We ran r2SCAN+rVV10 on HgMoO4 [C2/c] and found that its formation energy from the elements is -1.61 eV/atom.
We ran DFT-PBE on orthorhombic K$_{2}$NaInSb$_{2}$ [#72] and found that its formation energy from the elements is -0.47 eV/atom.
As measured, CaSO4 (anhydrite, Cmcm) has a formation enthalpy of -342.4 kcal/mol (298 K). When tetragonal CaSO$_{4}$ [#125] is calculated with DFT-PBE, the formation energy from the elements is -2.06 eV/atom.
When InMo4O6 [P4/mbm] is calculated with DFT (r2SCAN), the formation energy from the elements is -1.74 eV/atom.
We ran DFT (r2SCAN) on orthorhombic RhZn$_{2}$ [#63] and found that its formation energy from the elements is -0.43 eV/atom.
When monoclinic PbAl$_{2}$O$_{4}$ [#8] is calculated with DFT-PBE, the formation energy from the elements is -2.43 eV/atom.
When CdAs2Te2 [C2221] is calculated with DFT (r2SCAN), the formation energy from the elements is -0.10 eV/atom.
We ran DFT (r2SCAN) on orthorhombic Lu$_{3}$S$_{4}$ [#65] and found that its formation energy from the elements is -2.28 eV/atom.
When AgBaF6 [C2/m] is calculated with DFT (r2SCAN), the formation energy from the elements is -2.25 eV/atom.
We ran r2SCAN+rVV10 on rhombohedral NaBe$_{4}$O$_{2}$NF$_{2}$ [#166] and found that its formation energy from the elements is -2.60 eV/atom.
When tetragonal CoRuP [#129] is calculated with DFT (r2SCAN), the formation energy from the elements is -0.46 eV/atom.
We ran DFT (r2SCAN) on monoclinic Ag$_{2}$ZnIn$_{2}$S$_{5}$ [#8] and found that its formation energy from the elements is -0.64 eV/atom.
When Mg5(OH)10·18H2O [P1] is calculated with r2SCAN+rVV10, the formation energy from the elements is -1.31 eV/atom.
When tetragonal LiHgAlCl$_{4}$ [#82] is calculated with HSEsol, the formation energy from the elements is -1.45 eV/atom.
When trigonal CsSbTeO$_{6}$ [#149] is calculated with DFT (r2SCAN), the formation energy from the elements is -1.49 eV/atom.
When orthorhombic NpSeS [#63] is calculated with DFT (r2SCAN), the formation energy from the elements is -1.81 eV/atom.
We ran DFT (r2SCAN) on NbVO2 [Cmmm] and found that its formation energy from the elements is -2.19 eV/atom.
When tetragonal NaAgI$_{2}$ [#141] is calculated with DFT (r2SCAN), the formation energy from the elements is -0.86 eV/atom.
We ran r2SCAN+rVV10 on orthorhombic SBr$_{2}$ [#41] and found that its formation energy from the elements is 0.09 eV/atom.
When tetragonal Sc$_{3}$Ni$_{4}$B$_{4}$C$_{3}$ [#139] (treated as non-magnetic) is calculated with r2SCAN+rVV10, the formation energy from the elements is -0.60 eV/atom.
We ran DFT-PBE on orthorhombic TbCd$_{3}$ [#63] and found that its formation energy from the elements is -0.30 eV/atom.
When tetragonal CsCr$_{2}$OS$_{2}$ [#123] is calculated with DFT (r2SCAN), the formation energy from the elements is -1.48 eV/atom.
We ran DFT-PBEsol on cubic HfVFe$_{2}$ [#225] and found that its formation energy from the elements is -0.14 eV/atom.
We ran DFT (r2SCAN) on MnPdTe2 [P-3m1] and found that its formation energy from the elements is -0.39 eV/atom.
When orthorhombic CsLaCuSe$_{3}$ [#63] (treated as non-magnetic) is calculated with r2SCAN+rVV10, the formation energy from the elements is -1.39 eV/atom.
When tetragonal MgBeC [#129] is calculated with r2SCAN+rVV10, the formation energy from the elements is 0.23 eV/atom.
When orthorhombic CuGeO$_{3}$ is calculated with rev-vdW-DF2, the formation energy from the elements is -1.26 eV/atom.
Experiment gives RbOH (P21/m) a formation enthalpy of -1.447 eV/atom (single crystal, 298 K). When orthorhombic RbOH [#38] is calculated with DFT (r2SCAN), the formation energy from the elements is -1.38 eV/atom.
When cubic Ti$_{3}$TlH$_{3}$ [#223] is calculated with DFT (r2SCAN), the formation energy from the elements is -0.38 eV/atom.
As measured, MnS (cubic) has a formation enthalpy of -214.2 kJ/mol (298 K). When gamma-MnS is calculated with r2SCAN+rVV10, the formation energy from the elements is -1.10 eV/atom.
When KCr3O8 [C2/m] is calculated with r2SCAN+U, the formation energy from the elements is -1.95 eV/atom.
When hexagonal BaPt$_{2}$ [#191] is calculated with DFT-PBE, the formation energy from the elements is -0.75 eV/atom.